At the DD-PBE0 on HSE06 geometries level, the Mn-Zn pair (MnGa–ZnGa) in wurtzite GaN (charge -1, spin 2, about Cs symmetry, nucleus: Ga with 4 N at 1.91 to 1.96 Å, 3.17 Å from the atom with the most spin, mean of 2 alike) shows a quadrupole coupling eQVzz/h of ⁶⁹Ga of -7.79 MHz and a net spin on the atom (in its Voronoi cell) of 0.014 electrons.